First-principles data

When a wurtzite-phase Al₀.₆₇Sc₀.₃₃N(0001) layer between two platinum (111) contacts held at the same potential (8 cation planes thick, ordered alloy with zigzag chains of the rarer cation, fcc Pt strained to fit the film, single domain, with In in place of all the outermost cations at its top interface, at the bottom electrode) is calculated with spin-polarized r2SCAN+rVV10 on geometries relaxed without spin (remark: the same calculation in r2SCAN+rVV10 missed its lab check; a band edge is near the Fermi level in r2SCAN+rVV10, so carriers may spill into the film; an interface reacted; includes any change in the interface's bonding), the change in the electron barrier on polarization switching (pointing away from the electrode minus toward it) is -0.06 eV. We ran LDA on r2SCAN+rVV10 geometries on a Pca2_1 HfO₂(001) ferroelectric capacitor with RuAl(110) top and bottom electrodes in short circuit (8 cation planes thick, CsCl-type RuAl strained to fit the film, abrupt single-domain model, polarization counted from cubic fluorite) (remark: the same calculation in r2SCAN+rVV10 missed its lab check; includes any change in the interface's bonding) and found that its change in the electron barrier on polarization switching (pointing away from the electrode minus toward it) is -0.63 eV. We ran TASK on r2SCAN+rVV10 geometries on a shorted capacitor of polar (Pca21) Hf0.5Zr0.5O2 (001) on Ti-ended TiN(111) and under W(110) (8 cation planes thick, ordered alloy, rock-salt TiN and bcc W strained to fit the film, abrupt single-domain model, polarization counted from cubic fluorite, at the top electrode) (remark: the same calculation in r2SCAN+rVV10 missed its lab check; includes any change in the interface's bonding) and found that its change in the electron barrier on polarization switching (pointing away from the electrode minus toward it) is -0.70 eV. When a short-circuited TiN(111)/Hf₀.₅Zr₀.₅O₂(001)/TiN(111) capacitor with a polar Pca2_1 film and Ti-terminated electrodes (8 cation planes thick, ordered alloy, rock-salt TiN strained to fit the film, abrupt single-domain model, polarization counted from cubic fluorite, with Mo in place of the metal of the electrode's first plane at its top interface, at the top electrode) is calculated with RPBE on r2SCAN+rVV10 geometries (remark: the same calculation in r2SCAN+rVV10 missed its lab check; includes any change in the interface's bonding), the change in the electron barrier on polarization switching (pointing away from the electrode minus toward it) is -0.56 eV. When a zero-bias MIM junction of FE Hf₀.₅Zr₀.₅O₂(001) (Pca2_1) with W(110) on both sides (8 cation planes thick, ordered alloy, at +2% biaxial strain, bcc W strained to fit the film, abrupt single-domain model, polarization counted from cubic fluorite) is calculated with PBEsol with a finer k-mesh on r2SCAN+rVV10 geometries (remark: the same calculation in r2SCAN+rVV10 missed its lab check; includes any change in the interface's bonding), the change in the electron barrier on polarization switching (pointing away from the electrode minus toward it) is -0.60 eV. We ran LDA on r2SCAN+rVV10 geometries on a TiN(001)/P4mm-PbZr₀.₅Ti₀.₅O₃(001)/TiN(001) capacitor under short-circuit boundary conditions (17 cation planes thick, ending in (Zr,Ti)O2, ordered alloy, rock-salt TiN strained to fit the film, abrupt single-domain model) (remark: the same calculation in r2SCAN+rVV10 missed its lab check; the electrode is strained by up to 5.5%; carriers spilled into the film in r2SCAN+rVV10, so barriers and fields reflect a pinned band edge, not the interface; includes any change in the interface's bonding) and found that its change in the electron barrier on polarization switching (pointing away from the electrode minus toward it) is 0.52 eV. We ran RPBE on r2SCAN+rVV10 geometries on a wurtzite-phase Al₀.₆₇Sc₀.₃₃N(0001) layer between two molybdenum (110) contacts held at the same potential (8 cation planes thick, ordered alloy with zigzag chains of the rarer cation, bcc Mo strained to fit the film, single domain, with Si in place of all the outermost cations at its top interface, at the bottom electrode) (remark: the same calculation in r2SCAN+rVV10 missed its lab check; an interface reacted; includes any change in the interface's bonding) and found that its change in the electron barrier on polarization switching (pointing away from the electrode minus toward it) is -0.30 eV. We ran r2SCAN+rVV10 on a shorted capacitor of wurtzite Al0.67Sc0.33N (0001) between Ti-ended TiN(111) electrodes (8 cation planes thick, ordered alloy with zigzag chains of the rarer cation, rock-salt TiN strained to fit the film, single domain, with Al in place of the metal of the electrode's first plane at its top interface, at the top electrode) (remark: this method missed its lab check; the electrode is strained by up to 5.6%; an interface reacted; includes any change in the interface's bonding) and found that its change in the electron barrier on polarization switching (pointing away from the electrode minus toward it) is -1.07 eV and its effective screening length is -0.041 Å.